First-principles data

gaseous Sn(MeCp)2, name: bis(methylcyclopentadienyl)tin | binary-encounter-Bethe (BEB) theory on Hartree-Fock orbitals with an ωB97M-V threshold (remark: this method missed its lab check) | peak total electron-impact ionisation cross-section 31.7 Å²
gaseous AlMe(OMe)2, name: dimethoxo(methyl)aluminium | binary-encounter-Bethe (BEB) theory on Hartree-Fock orbitals with an ωB97M-V threshold (remark: this method missed its lab check) | peak total electron-impact ionisation cross-section 14.1 Å²
gaseous Ti(SiH3)(OMe)3, name: trimethoxo(silyl)titanium | binary-encounter-Bethe (BEB) theory on G0W0 levels//ωB97X-D3(BJ) (remark: not checked against measurements) | peak total electron-impact ionisation cross-section 23.3 Å² | electron energy E_max at peak ionization cross section 76 eV
gaseous SeCl3, name: selenium trichloride | binary-encounter-Bethe (BEB) theory on G0W0 levels//ωB97X-D3(BJ) (remark: this method missed its lab check) | peak total electron-impact ionisation cross-section 14.6 Å²
gaseous SnMe3(NSi2H6), name: (disilylamido)trimethyltin | binary-encounter-Bethe (BEB) theory on G0W0 levels//ωB97X-D3(BJ) (remark: this method missed its lab check) | peak total electron-impact ionisation cross-section 24.7 Å²
gaseous La(NCO)3, name: tris(isocyanato)lanthanum | binary-encounter-Bethe (BEB) theory on Hartree-Fock orbitals with an ωB97M-V threshold (remark: not checked against measurements) | peak total electron-impact ionisation cross-section 16.6 Å² | electron energy E_max at peak ionization cross section 91 eV
gaseous nOctSH, name: 1-octanethiol | binary-encounter-Bethe (BEB) theory on G0W0 levels//ωB97X-D3(BJ) (remark: this method missed its lab check) | peak total electron-impact ionisation cross-section 27.6 Å²
gaseous PCl2(hmds), name: (bis(trimethylsilyl)amino)dichlorophosphine | binary-encounter-Bethe (BEB) theory on Hartree-Fock orbitals with an ωB97M-V threshold (remark: this method missed its lab check) | peak total electron-impact ionisation cross-section 33.5 Å²